AgVI4 (No. 5) by LDA -> largest on-site spin moment 2.045 Bohr magnetons